Q: What does r²SCAN+rVV10 give for a substrate-free ZrO2 film 5 cation layers thick, cut parallel to the (101) plane of the tetragonal P42/nmc crystal (indexed in a 3.6 × 3.6 × 5.2 Å basis, double-sided H2O adsorption, 4 per side per 45 Å² cell) (remark: the same calculation in HSE06 missed its lab check; sensitive to the arrangement of H; the k-mesh can miss a band edge)?
A: The depth of the bulk valence band maximum below the average of the two surface vacuum levels is 5.87 eV.